DFT results

Q: What does r²SCAN+U give for LaCr3Ti4O12 (space group Im-3)?
A: The Fermi-level density of states is 0.15 per eV per atom.

Q: What does r²SCAN give for YSc2ZnO (space group P4/mmm)?
A: The C_abs/V of a small sphere in water (400–700 nm) is 19 μm²/μm³ and the C_abs/V of a small sphere in water (700–1350 nm) is 4.1 μm²/μm³.

Task: estimate the r²SCAN result for Ru₂MnGe (space group No. 225).
Answer: volume per atom 13.3 Å^3/atom

Task: estimate the r²SCAN+rVV10 result for C₁₀H₁₃NO₃ (space group No. 2).
Answer: m*_DOS (electrons) 10 m_0, effective density of states for electrons at T = 300 K 8.1e+20 cm^-3, energy separation to the next conduction band 0.07 eV, hole effective mass 7.6 m_0, hole density-of-states effective mass 6.0 m_0 and NV (300 K) 3.7e+20 cm^-3